Simulation summary

formula, system, method, remark, "formation energy of a vacancy with respect to O₂ at 0 K, without correction [eV]"
a shorted capacitor of polar (Pca21) Hf0.5Zr0.5O2 (001) between Mo(110) electrodes, "8 cation planes thick, ordered alloy, bcc Mo strained to fit the film, abrupt single-domain model, polarization counted from cubic fluorite, polarized from bottom to top, with one O vacancy between cation planes 4 and 5 from the bottom, on a site that is threefold in the bulk, one per 79 Å², neutral cell", PBEsol on r²SCAN+rVV10 geometries, not checked against measurements, 6.29
a shorted capacitor of polar (Pca21) Hf0.5Zr0.5O2 (001) between Ti-ended TiN(111) electrodes, "8 cation planes thick, ordered alloy, rock-salt TiN strained to fit the film, abrupt single-domain model, polarization counted from cubic fluorite, polarized from bottom to top, with one O vacancy between cation planes 3 and 4 from the bottom, on a site that is fourfold in the bulk, one per 79 Å², neutral cell", LDA on r²SCAN+rVV10 geometries, not checked against measurements; the film became distorted at an interface, 6.60